DFT results

r2SCAN+rVV10 run on lanthanum zinc silicide LaZnSi in P6₃/mmc, (112̄0)-oriented surface, 6.3-Å-thick slab finished: surface energy = 1.5 J/m²